At the r2SCAN+rVV10 with HSE06 band edges level, P6/mmm SrPd5(0001)/P63/mmc Na3Sb(0001) (remark: this method failed a lab check: a barrier's change between two metals on one substrate) shows a Schottky barrier height for electrons of -0.24 eV and a Schottky barrier height for holes of 1.13 eV.
At the r2SCAN+rVV10 with HSE06 band edges level, P63/mmc Nb2AlC(0001)/Pmc21 AlGaN2(100) [wurtzite (11-20)] (remark: this method failed a lab check: a barrier's change between two metals on one substrate) shows a Schottky barrier height for electrons of 1.58 eV and a Schottky barrier height for holes of 2.81 eV.
At the r2SCAN with HSE06 band edges level, Sc2Sb on H-terminated diamond(110) (remark: this method failed its lab check) shows a Schottky barrier height for electrons of 4.95 eV and a Schottky barrier height for holes of 0.34 eV.
According to r2SCAN+rVV10 with HSE06 band edges, P6/mmm LaGa2(10-11)/R-3m NaHF2(01-12) (remark: this method failed a lab check: a barrier's change between two metals on one substrate) has a Schottky barrier height for electrons of 2.11 eV and a Schottky barrier height for holes of 7.31 eV.
According to r2SCAN+rVV10 with HSE06 band edges, monolayer SnSe on TiTe2 (remark: this method failed a lab check: a barrier's change between two contacts, against spectra) has a Schottky barrier height for electrons of 1.405 eV and a Schottky barrier height for holes of 0.14 eV.
According to r2SCAN+rVV10 with HSE06 band edges, P-3m1 TiSe2(0001)/F-43m ZnS(110) (remark: this method failed a lab check: a barrier's change between two metals on one substrate) has a Schottky barrier height for electrons of 2.14 eV and a Schottky barrier height for holes of 1.26 eV.
At the r2SCAN+rVV10 with HSE06 band edges level, P42/mnm Ti2N(110)/Fm-3m ZrO2(111) (remark: this method failed a lab check: a barrier's change between two metals on one substrate) shows a Schottky barrier height for electrons of 0.84 eV and a Schottky barrier height for holes of 4.15 eV.
According to r2SCAN+rVV10 with HSE06 band edges, monolayer antimonene on a 1T-TaS2 electrode (remark: this method failed a lab check: a barrier's change between two contacts, against spectra) has a Schottky barrier height for electrons of 1.319 eV and a Schottky barrier height for holes of 0.15 eV.
At the r2SCAN+rVV10 with HSE06 band edges level, Pnma TiSi(110) on P63/mmc MoSe2(0001) (remark: this method failed a lab check: a barrier's change between two metals on one substrate) shows a Schottky barrier height for electrons of 0.39 eV and a Schottky barrier height for holes of 1.01 eV.
At the r2SCAN with HSE06 band edges level, NbB deposited on AlGaSb2(110) (remark: this method failed its lab check) shows a Schottky barrier height for electrons of 0.19 eV and a Schottky barrier height for holes of 0.66 eV.
At the r2SCAN+rVV10 with HSE06 band edges level, I41/amd YSi2(101)/P63/m Si3N4(10-10) (remark: this method failed a lab check: a barrier's change between two metals on one substrate) shows a Schottky barrier height for electrons of 3.70 eV and a Schottky barrier height for holes of 2.10 eV.
At the r2SCAN with HSE06 band edges level, ZrNi3 deposited on F-terminated diamond(111) (remark: this method failed its lab check) shows a Schottky barrier height for electrons of 0.31 eV and a Schottky barrier height for holes of 4.99 eV.
At the r2SCAN with HSE06 band edges level, VRh3 deposited on AlGaAs2(001) (remark: this method failed its lab check) shows a Schottky barrier height for electrons of 0.90 eV and a Schottky barrier height for holes of 0.84 eV.
At the r2SCAN+rVV10 with HSE06 band edges level, Pm-3m PdCu3(100)/Ia-3 Pr2O3(100) (remark: this method failed a lab check: a barrier's change between two metals on one substrate; 4f levels left out) shows a Schottky barrier height for electrons of 2.10 eV and a Schottky barrier height for holes of 2.95 eV.
At the r2SCAN with HSE06 band edges level, YCu2 deposited on AlGaN2(000-1) (remark: this method failed its lab check) shows a Schottky barrier height for electrons of 2.21 eV and a Schottky barrier height for holes of 1.98 eV.
According to r2SCAN with HSE06 band edges, VNi2Ga deposited on β-Ga2O3(001) (remark: this method failed its lab check) has a Schottky barrier height for electrons of 0.60 eV and a Schottky barrier height for holes of 3.59 eV.